Task: estimate the hybrid DFT (HSE06) result for Al incorporated on the Zn sublattice (7-fold site) in hexagonal Zn6La2Ge3 (P-62m) (substituted fraction x = 1/18).
Answer: substitution energy 0.30 eV

Q: What does SevenNet-0 (machine-learned potential) give for Se incorporated on the O sublattice (site 1 of 2) in tetragonal Nb4O5 (P4_2/nmc) (substituted fraction x = 1/20)?
A: The substitution energy is 4.88 eV.

Q: What does PET-OMAD-S (machine-learned potential) give for a neutral B-site vacancy in orthorhombic Rh2CaB2 (Fddd) (30-atom supercell, elemental reference states)?
A: The defect formation energy is 1.56 eV.

Q: What does hybrid DFT (HSE06) give for a neutral Te antisite on the Pb site (site 2 of 4) in trigonal SnPb2S2Te (P3m1) (calculated in a cell of 36 atoms)?
A: The calculated widest gap near the Fermi level is 0.641 eV and the calculated gap between filled and empty levels is 0.641 eV.